Computed values

- MgMo5Se8 (F-43m, No. 216): HSE06 formation energy -0.37 eV per atom
- Li2Sn3GeTe6 (C2/m, No. 12): r²SCAN formation energy -0.42 eV per atom
- Ti4MoCo3 (P4/mmm, No. 123): r²SCAN formation energy -0.24 eV per atom
- Ta2VFe3 (R-3m, No. 166): LDA (remark: doubtful) formation energy -0.33 eV per atom